At the r2SCAN meta-GGA level, a Bi–N defect pair (Bi(Si)–N(Si)) in diamond cubic Si (charge 0, C3v symmetry, local vibrational mode: the only one, 2-fold degenerate) shows a harmonic wavenumber of 662 cm-1, a harmonic wavenumber (64-site cell, one k-point) of 677 cm-1 and a harmonic wavenumber (¹⁵N in place of ¹⁴N at the defect's N) of 645 cm-1.
At the DFT (PBEsol) level, the band of the symmetric C-H stretch of CH3 bonded to O (2 modes per cell) at the reacting site after the step O-H* + SiPh(OMe)3 → O-SiPh(OMe)2* + MeOH on amorphous SiO₂ surface with 4.1 OH groups per nm² (slab model with a cell area of 1.5 nm²) (remark: such values missed their lab check in r2SCAN+rVV10; one small patch, and a learned potential made the glass; the product may have lower forms) shows a harmonic wavenumber (intensity-weighted mean) of 2926 cm-1.
At the r²SCAN+rVV10 level, the band of the wag of CH2 bonded to C and N (mixed with the umbrella of CH3 bonded to C; 3 modes per cell) at the reacting site after the step O-H* + Hf(NEtMe)4 → O-Hf(NEtMe)3* + HNEtMe on (OH + H)/Ge(100)-(2×1) with one pair on every dimer and all pairs oriented alike along the row (slab model with a cell area of 1.3 nm²) (remark: the product may have lower forms) shows a harmonic wavenumber (intensity-weighted mean) of 1370 cm-1 and a harmonic wavenumber with D in place of H of 1064 cm-1.
According to HSE06 at r²SCAN's lattice, a N–Y defect pair (N(O)–Y(Hf)) in monoclinic HfO₂ (space group P2₁/c) (charge +4, at a 3-fold site of O, C1 symmetry, local vibrational mode: the 3rd highest of 3) (remark: its lab check passed, but had no case like this) has a harmonic wavenumber of 935 cm-1.
At the r2SCAN meta-GGA level, a C–Hf defect pair (C(Si)–Hf(Si)) in beta-Si₃N₄ (charge +1, C1 symmetry, local vibrational mode: the 3rd highest of 3, in a phonon gap) (remark: its lab check passed, but had no case like this; may lie within the host's longitudinal optical band) shows a harmonic wavenumber of 755 cm-1.
At the rev-vdW-DF2 level, the band of the O-H stretch of OH bonded to two Al (the lower in wavenumber of 2 such; 3 modes per cell) at the reacting site before the step O-H* + MoF6 → O-MoF5* + HF on (0001)-oriented α-Al₂O₃ with a hydroxylated surface (15.3 bridging OH sites/nm²) (slab model with a cell area of 1.4 nm²) (remark: such values missed their lab check in r2SCAN+rVV10) shows a harmonic wavenumber (intensity-weighted mean) of 3672 cm-1.
At the RPBE at r²SCAN's lattice level, a Mg–Mg defect pair (Mg(Si)–Mg(Si)) in 4H-SiC (4H polytype, charge -1, C1 but nearly Cs symmetry, local vibrational mode: the 2nd highest of 3, mostly of atoms other than the defect's Mg, in a phonon gap) (remark: its lab check passed, but had no case like this; the ground state's spin is unsure) shows a harmonic wavenumber of 671 cm-1.